Computed values

With MACE-MPA-0 (machine-learned potential), we obtain for Rb2Ga2SiGe in P-6m2 (+3% biaxial strain in the (0001) plane, other dimensions held) an energy relative to the unstrained structure of 15.68 meV per atom and a ⟨σ∥⟩ (tension positive) of 2.481 GPa.

Calculations on Mn2CoAl in F-43m, no. 216 (-3% biaxial strain in the (110) plane) with r2SCAN+rVV10 yield an energy relative to the unstrained structure of 26.48 meV per atom and a ⟨σ∥⟩ (tension positive) of -11.82 GPa.

Calculations on YInGe2O7 in C2, no. 5 (+2% biaxial strain in the (001) plane) with PET-OMAD-S (machine-learned potential) yield an energy relative to the unstrained structure of 5.539 meV per atom and a ⟨σ∥⟩ (tension positive) of 3.317 GPa.

With PET-OMAD-S+D3(BJ) (machine-learned potential), we obtain for GaAl2P3 in P3m1, no. 156 (+3% uniaxial strain along [0001]) an energy relative to the unstrained structure of 7.784 meV per atom and a uniaxial stress (tension positive) of 4.216 GPa.

Calculations on 2H-WSe2 (+1.5% uniaxial strain along [11-20]) with PET-OMAD-S+D3(BJ) (machine-learned potential) yield an energy relative to the unstrained structure of 2.504 meV per atom and a uniaxial stress (tension positive) of 2.830 GPa.

With GGA-PBEsol, we obtain for YbNi2Si2 in I4/mmm, no. 139 (+1.5% biaxial strain in the (100) plane) an energy relative to the unstrained structure of 4.419 meV per atom and a ⟨σ∥⟩ (tension positive) of 3.262 GPa.

Calculations on ordered Ba0.5Sr0.5SnN2 in I-4, no. 82 (-0.5% uniaxial strain along [110]) with r²SCAN yield an energy relative to the unstrained structure of 0.058 meV per atom and a uniaxial stress (tension positive) of -0.208 GPa.

With GGA-PBEsol, we obtain for MgCd2Te3 in Cmc2_1, no. 36 (-2.25% uniaxial strain along [001], other dimensions held) an energy relative to the unstrained structure of 3.596 meV per atom and a uniaxial stress (tension positive) of -1.526 GPa.